First-principles data

We ran PBEsol+DMFT on KCoO2 (P4/nmm, #129) (-1% equibiaxial strain in (001)) (remark: not the ground state) and found that its highest long-lived on-site d-electron moment in the paramagnetic (PM) phase is 3.644 μB and its instantaneous d-shell moment (maximum over sites) is 3.683 μB.
When TiNBr (R-3m, #166) is calculated with r2SCAN-L, the computed Eg (direct) is 1.324 eV.
When Cu7Ge (Fm-3m, #225) is calculated with PBEsol, the compression modulus is 158 GPa.
When ordered Cd0.4Zn0.6S0.8Se0.2 (I-4m2, #119) (fixed Mg2Zn3S4Se cell) is calculated with PBEsol, the computed energy gap is 1.32 eV.